Simulation summary

1. dissociative attachment process e + HfOCl$_2$ → O + HfCl$_2$⁻ in the gas phase: PBE0-D3(BJ)//ωB97X-D3(BJ) (remark: not checked against measurements) thermochemical threshold energy at 0 K 5.88 eV
2. gas-phase DI process e⁻ + MoF$_4$(OH) → 2e⁻ + MoF$_4$⁺ + OH: B2GP-PLYP-D3(BJ)//ωB97X-D3(BJ) (remark: not checked against measurements) thermochemical threshold energy at 0 K 12.86 eV